Calculated properties

amorphous SiO2 with 4.1 OH per nm², C atom (in a molecule with no bond to the surface; bonded to 3 H and Si; one of 3 alike) of intact adsorbed SiMe3(OEt), coverage 0.69 per nm² by HSE06 ΔSCF on r2SCAN+rVV10 geometries (remark: its lab check passed, but had no case like this; one small patch, and a learned potential made the glass; the surface is metastable, as it has a lower form) -> C 1s binding energy (referenced to the vacuum level of the adsorbate-free surface, calibrated to one measured line) 289.47 eV